Computed values

compound; space group; functional; average atomic basin volume of strontium from Bader analysis [Å³]; average atomic basin volume of calcium from Bader analysis [Å³]
Sr3Ca5; Cmmm; DFT-r2SCAN; 34.8; 55.8